{"formula": "AlN", "case": "Ga_Al-V_N pair, charge +3", "xc": "DFT (r2SCAN)", "remark": "such values missed their lab check, which had only other elements", "initial-state Al 2p BE shift vs. the perfect crystal (avg. of 2 atoms, 2.9 Å from defect center) [eV]": 2.09, "initial-state chemical shift of the aluminum 2p binding energy for one atom 3.0 Å from the centre of the defect, referenced to the perfect lattice [eV]": 1.44, "initial-state chemical shift of the aluminum 2p binding energy for one atom 3.2 Å from the centre of the defect, referenced to the perfect lattice [eV]": 1.71, "initial-state Al 2p BE shift vs. the perfect crystal (avg. of 2 atoms, 3.6 Å from defect center) [eV]": 1.14, "initial-state Al 2p BE shift vs. the perfect crystal (avg. of 2 atoms, 3.8 Å from defect center) [eV]": 1.17}